DFT results

r2SCAN+rVV10 with HSE06 band edges predicts that the Fm-3m NaCl(110)/Pnma YFeO3(001) heterojunction has a valence band discontinuity ΔEv (positive if higher in the film) of -1.52 eV and a conduction band discontinuity ΔEc (positive if higher in the film) of 1.54 eV.

r2SCAN+rVV10 with HSE06 band edges gives monolayer ZrS2 stacked on monolayer PtTeSe (remark: this method failed a lab check: barrier for holes) a valence band discontinuity ΔEv (positive if higher in the bottom layer) of 1.27 eV.

r2SCAN meta-GGA gives ScZrOs2 in P4/mmm a magnetic moment of 0.00 Bohr magnetons per atom.

r2SCAN+rVV10 with HSE06 band edges gives monolayer MoTeS stacked on monolayer PdS2 a conduction band discontinuity ΔEc (positive if higher in the top layer) of -0.691 eV.

r2SCAN+rVV10 with HSE06 band edges gives the P42/mnm GeO2(100)/P212121 As2O5(100) heterojunction a valence band discontinuity ΔEv (positive if higher in the film) of 1.45 eV and a conduction band discontinuity ΔEc (positive if higher in the film) of 1.41 eV.

r2SCAN meta-GGA predicts that Ta2CoB3 in P6/mmm has a compression modulus of 300 GPa.

r2SCAN+rVV10 with HSE06 band edges predicts that the Ga2O3(010) (β-gallia type)–Rh(001) interface has an electron Schottky barrier of 1.25 eV.

r2SCAN+rVV10 with HSE06 band edges gives I41/amd MoB(001) on P42/mnm GeO2(100) (remark: this method failed a lab check: a barrier's change between two metals on one substrate) an electron Schottky barrier of 0.572 eV and a hole Schottky barrier of 3.18 eV.